r²SCAN predicts that Si4TaW [Pmma] (remark: doubtful: it includes the strain energy of another functional's geometry) has a formation enthalpy of -0.05 eV atom⁻¹. LDA predicts that S8TiZr3 [Pmm2] has a formation enthalpy of -1.43 eV atom⁻¹. PET-MAD-S 1.6 (machine-learned potential) gives AgBrINa [R3m] a formation enthalpy of -1.10 eV atom⁻¹. r²SCAN gives AsAlN2 [P3m1] (remark: doubtful: it includes the strain energy of another functional's geometry) a formation enthalpy of -0.25 eV atom⁻¹. PET-OMat-S (machine-learned potential) gives As4CdCu3Mg2 [P-42m] a formation enthalpy of -0.05 eV atom⁻¹. PBEsol predicts that CaSi2 [Pnma] has a formation enthalpy of -0.33 eV atom⁻¹. In the lab, CaSi2 (C12, R-3m) shows a formation enthalpy of -151 kJ/mol (298 K). LDA gives AlBN2 [Cm] (remark: doubtful: it includes the strain energy of another functional's geometry) a formation enthalpy of -1.31 eV atom⁻¹. PBE predicts that HfO6SiZr [P3m1] has a formation enthalpy of -2.77 eV atom⁻¹. PBE gives NbOTe [Cmmm] a formation enthalpy of -1.20 eV atom⁻¹. rSCAN predicts that Ba4GeSeTe4 [R3m] (remark: doubtful: it includes the strain energy of another functional's geometry) has a formation enthalpy of -1.59 eV atom⁻¹. PBEsol predicts that Ga3PNSb [Cm] has a formation enthalpy of -0.16 eV atom⁻¹. r²SCAN gives InBNP [P3m1] a formation enthalpy of -0.26 eV atom⁻¹. LDA predicts that MoSe4Ta [P-6m2] (remark: doubtful: it includes the strain energy of another functional's geometry) has a formation enthalpy of -0.76 eV atom⁻¹. PBEsol predicts that Mo3Si4Ti3 [Amm2] has a formation enthalpy of -0.65 eV atom⁻¹. LAK gives CHf2N2Nb [Imm2] a formation enthalpy of -1.43 eV atom⁻¹. PBE+D3(BJ) predicts that Al2AsSb [R3m] has a formation enthalpy of -0.23 eV atom⁻¹.